First-principles data

We ran rev-vdW-DF2 on an ordered monolayer of the carboxylic acid C7H6O2 (R-COOH → RCOO* + H*, R = phenyl, H* on a surface anion) on pristine (110) face of RuO2 (2-molecule cell, 5.1 molecules/nm²) (remark: this kind of calculation missed its lab check; r2SCAN+rVV10's magnetism here may be an artefact; such tilts were far too large; not every molecule is bonded to the surface; protons moved, so the layer isn't quite the equation's product; without spin, though the layer may be magnetic) and found that its mean tilt of the tails from the surface normal is 1.5 degrees.

When an ordered monolayer of the amine C8H19N (R-NH2 → RNH2*, R = octyl) on pristine α-Al2O3(1-102) (2-molecule cell, 2.74 molecules/nm²) is calculated with rev-vdW-DF2 (remark: this kind of calculation missed its lab check; such tilts were far too large), the mean tilt of the tails from the surface normal is 61.5 degrees.